{"compound": "strained NiO/MgO/MgO/Au(100) system (ε = −2%)", "method": "Our DFT code (PBE)", "work function [eV]": 4.55, "ordering energy [meV]": 113, "film's stress [N/m]": -5.35, "work of separation [J/m²]": 0.475}
{"compound": "Ga₃InAs₄ with +1.4% applied strain", "method": "VASP (mBJ)", "log10 of the direct electron Auger coefficient Cn [cm⁶/s]": -30.49, "log10 of the direct hole Auger coefficient Cp [cm⁶/s]": -28.42, "height of the lowest X or L valley [eV]": 0.483}